Computed values

| Compound | Space group | Method | Result |
|---|---|---|---|
| B21O24N5 | C2, monoclinic | HSE06 | calculated least direct gap 6.47 eV; density 1.14 g/cm³; energy above competing phases 27 meV/atom |
| GaSi2Se | P-3m1, trigonal | r2SCAN+rVV10 | formation energy -0.34 eV per atom |